First-principles data

We ran r2SCAN+rVV10 on SrTeSe₃ (P2₁2₁2₁) and found that its acceptor ionisation energy in the hydrogen-like model is 11.2 meV, its acceptor Bohr radius is 23.5 Å and its total (electronic + ionic) dielectric constant ε0 for screening of a point charge is 27.3.
When In27BiAs26 (F-43m) is calculated with HSEsol, the mean atomic volume is 27.9 Å³ per atom.
We ran r2SCAN+U on orthorhombic yttrium manganite and found that its net magnetization is 0.80 μB per atom. In experiments on YMnO3 (hexagonal, P63cm), the saturation moment per atom is 0.04 μB (in a saturating field, average per Mn over oxygen-deficient strained film on Al2O3 with coexisting ferromagnetic and antiferromagnetic regions, SQUID magnetometry).
When Sr₁₀As₂Se₇(10-1) surface (P2₁/c) is calculated with DFT (r2SCAN), the γ_surf is 0.48 J m⁻².
We ran HSE06 with spin-orbit coupling on BeSc₂Te₄ (Pnma) and found that its ΔEg (smallest vertical gap minus band gap, HSE06 with SOC) is 0.00 eV and its decrease in the HSE06 bandgap on including SOC is 0.32 eV.
When TaFeRuAl(111) surface (F-43m) (no spin) is calculated with DFT (r2SCAN) (remark: may be polar), the γ_surf is 3.58 J m⁻².
We ran DFT (r2SCAN) on LaZn₃As₃ (R-3) and found that its calculated minimum vertical gap between the valence and conduction bands is 1.03 eV and its calculated fundamental gap including spin–orbit effects is 0.89 eV.
We ran HSEsol on Ba₂₃AgW₇TcO₄₈ (F-43m) and found that its mean atomic volume is 16.7 Å³ per atom.
When Fe₄Co₃Ru (R-3m) is calculated with DFT (r2SCAN), the ρ_calc is 8.71 g cm⁻³, the cohesive energy is 5.04 eV/atom and the Fermi-level density of states is 0.249 per eV per atom.
When the (021) surface of ZrSi2 (Cmcm) is calculated with DFT (r2SCAN), the r2SCAN molecular adsorption energy of H₂ is -0.09 eV.
When the Hᵢ defect in HoRh₂P₂ (I4/mmm) is calculated with DFT (r2SCAN) (remark: 4f moments left out), the H–host binding energy for a single guest atom is -1.30 eV, the volume change on inserting one H atom is 4.2 Å^3 and the change in total cell magnetisation on addition of one hydrogen atom is 0.00 Bohr magnetons.
We ran DFT (r2SCAN) on Pd₃PtB₂ (P2₁) and found that its mean atomic volume is 12.8 Å³ per atom.